DFT results

KLiGa2Br8 (R-3, No. 148) | r²SCAN+rVV10 shifted to the HSE06 gap | static refractive index n(0): 1.84 | high-frequency relative permittivity: 3.40 | real refractive index (589 nm): 1.89 | birefringence Δn at long wavelengths: 0.020 | Δn at 589 nm: 0.023 | constringence: 29
BaCaZnS3 (Cmcm, No. 63) | r²SCAN shifted to the HSE06 gap | static refractive index n(0): 2.20 | high-frequency relative permittivity: 4.82 | real refractive index (589 nm): 2.28 | birefringence Δn at long wavelengths: 0.028 | Δn at 589 nm: 0.032 | constringence: 19
Zn2Pt2O7 (Fd-3m, No. 227) | r²SCAN | abs(m_spin) on Pt (SOC): 0.15 μB | net spin magnetic moment including spin–orbit interaction: 1.13 μB per formula unit
sodium orthoborate (P21/c, No. 14) | r²SCAN | Bader volume averaged over Na sites: 8.5 Å³ | Bader volume averaged over B sites: 1.7 Å³ | Bader volume averaged over O sites: 18.7 Å³
Ca2AlRhO5 (Cmc21) | r²SCAN | conduction-band effective mass along a: 0.76 m_e | me* along c: 1.3 m_e | effective mass of electrons along the crystallographic b axis: 42 m_e
Mn2O2Se (I4/mmm) | r²SCAN | slope of ln(magnetic moment) vs. ln(volume): 0.26 | bulk modulus B: 102 GPa
Sr2Pd4SnSi3 (P-4m2, No. 115) | r²SCAN | atomic volume: 19.6 Å^3/atom
YRuAl5 (P4/mmm, No. 123) | r²SCAN | plasma frequency: 4.71 eV | RMS Fermi velocity: 6.94 ×10⁵ m/s | λ × ρ0: 15.6 ×10⁻¹⁶ Ω m² | lowest free-carrier plasma energy: 4.06 eV | largest principal value of ωp: 5.01 eV | ρλ product along the best axis: 13.6 ×10⁻¹⁶ Ω m²
Na2HfGe2O7 (P-1, No. 2) | r²SCAN | energy offset between the first and second valence bands: 0.04 eV
AcPuN2Br (P21/m, No. 11) | r²SCAN | closest Pu–N contact distance: 2.14 angstrom | closest Ac–N contact distance: 2.47 angstrom | closest Pu–Br contact distance: 3.18 angstrom
Pd5Ge (C2/m) | r²SCAN | interband part of Im ε(ω) at a photon energy of 3 eV: 11 | interband part of Im ε(ω) at a photon energy of 5 eV: 5.8
ScZrNiCu (F-43m, No. 216) | r²SCAN | partial DOS of Sc 3d states at EF per eV and Sc atom: 0.58 | partial DOS of Zr 4d states at EF per eV and Zr atom: 1.18 | partial DOS of Ni 3d states at EF per eV and Ni atom: 0.48 | partial DOS of Cu 3d states at EF per eV and Cu atom: 0.13